V3AsTe3 [P63/m] by DFT (r2SCAN) (remark: may be too low, without LO-TO splitting) -> largest phonon frequency in the Brillouin zone 295 1/cm
Ca3MgO4 [Pmmm, #47], valence-band holes by HSE06+SOC -> S at carrier concentration 1e+18 cm⁻³ and T = 300 K 632 μV/K, S at carrier concentration 1e+19 cm⁻³ and T = 300 K 435 μV/K, S at carrier concentration 1e+20 cm⁻³ and T = 300 K 248 μV/K, S at carrier concentration 1e+21 cm⁻³ and T = 300 K 100 μV/K